Computed values

tetragonal MgKAs (P4/nmm, no. 129) by GW (G0W0 from LDA) -> computed smallest direct gap 1.861 eV